Simulation summary

Pt3Se2 [#155] / r²SCAN+rVV10 / average volume per atom 19 Å³/atom
Ge2SiS6 [#68] / r²SCAN+rVV10 / average volume per atom 22 Å³/atom
CaCo3Cu5 [#156] / r2SCAN / average volume per atom 13 Å³/atom
Sc2InN3 [#164], no spin / r2SCAN / average volume per atom 12 Å³/atom
ZrNb2O5 [#2] / r2SCAN / average volume per atom 14 Å³/atom
Cs36CrAg17Bi18 [#2] / r2SCAN / average volume per atom 44 Å³/atom
Ta6GeBi [#129] / r2SCAN / average volume per atom 19 Å³/atom
Au4MoTe4 [#1] / r²SCAN+rVV10 / average volume per atom 24 Å³/atom